First-principles data

Formula & Space group & Case & Functional & Calculated smallest direct gap [eV] & measured \\
\hline
AlB$_{2}$N$_{3}$ & Amm2 & at 4 GPa & HSE06@PBE & 3.644 & - \\
NaInF$_{4}$ & R$\bar{3}$m & - & DFT-PBEsol & 4.339 & - \\
CdS & P6$_{3}$mc & on the lattice of CdSe & DFT-HSE06 & 1.935 & unstrained CdS (P63mc): band gap 2.4 eV (bulk) \\
SbTaCl$_{8}$ & Cmmm & - & optB88-vdW & 1.380 & - \\